DFT results

| Compound | Symmetry | System | Method | Lattice parameter a [Å] | b [Å] | Unit-cell parameter c [Å] | Average distance from the dopant site to its 3 nearest neighbors [Å] | Change in cell volume per atom [%] |
|---|---|---|---|---|---|---|---|---|
| BaIn₂As₂ | P2/m, No. 10 | substitutional Sn on the As site (site 2 of 4), on 1 of 16 sublattice sites | r2SCAN | 10.36 | 4.371 | 13.51 | 2.787 | 1.318 |